Calculated properties

At the HSE06-D3(BJ)//r2SCAN+rVV10 level, the reaction O-W(NtBu)2(NMe2)* + N2H4 → O-W(NtBu)2(NHNH2)* + HNMe2 (co-reactant's ligand exchange; following O-H* + W(NtBu)2(NMe2)2 → O-W(NtBu)2(NMe2)* + HNMe2; the grafted W is bonded to one O of the surface) on α-cristobalite SiO₂(101) surface with 4.9 single silanol groups/nm² (1.63 nm² cell) shows a lowest unoccupied level of the slab (after the step, with any gaseous product gone, relative to vacuum) of -1.48 eV.